We ran DFT (r2SCAN) on Ca<sub>2</sub>ScPt<sub>7</sub>P<sub>3</sub> (116) (I-4m2) and found that its WF is 4.4 eV.
When Y<sub>3</sub>Pd<sub>2</sub>Zn<sub>9</sub> (011) (Immm) is calculated with DFT (r2SCAN), the WF is 4.0 eV.
Experiment gives VC (Fm-3m) a work function of 3.85 eV (298 K). We ran DFT (r2SCAN) on rock salt VC (100) and found that its WF is 4.3 eV.
When Ta<sub>2</sub>Si (112) (I4/mcm) is calculated with DFT (r2SCAN), the WF is 4.1 eV.
We ran DFT (r2SCAN) on HfFeAl (011) (Cmcm) and found that its WF is 3.8 eV.
We ran DFT (r2SCAN) on HfCuSi (101) (Pnma) and found that its WF is 4.6 eV.
When the (110) surface of YPt2Si (Pnma) is calculated with DFT (r2SCAN), the WF is 4.1 eV.
We ran DFT (r2SCAN) on the (40-1) surface of Fe7Ni3 (C2/m) and found that its WF is 4.4 eV.